Calculated properties

1. aqueous oxidation of the Si-C bond of Si(OSiH3)3-CH3 (a cluster model of a low-k organosilicate) by H2O2 with F⁻, 1 mol dm⁻³ preassociated etchant, 3 further water molecules treated explicitly, oxidation in more than one elementary step: PBE0-D3(BJ)/SMD//B3LYP-D4 (remark: this method missed its lab check; the change with temperature is unreliable) log₁₀(k_TST/s⁻¹) per bond (80 °C, [preassociated etchant] = 1 M) -9.8
2. the aqueous equilibrium [Sb(C6H4O2)(OH)(H2O)] ⇌ [Sb(C6H4O2)(OH)2]⁻ + H⁺, ligand, in any protonation state: catecholate: ωB97M-V/C-PCM//B3LYP-D4 with no outer waters and a literature proton hydration energy (remark: the same calculation in ωB97M-V/SMD missed its lab check) −log Ka at 25 °C 5.6